DFT results

Within LDA, MgHgSe2 in P-4m2 is found to have a shear modulus (VRH average) of 12.47 GPa, a Hill-averaged Young's modulus of 34.77 GPa, a single-crystal elastic constant C11 of 81.59 GPa, a single-crystal elastic constant C12 of 41.33 GPa and a single-crystal elastic constant C13 of 49.11 GPa.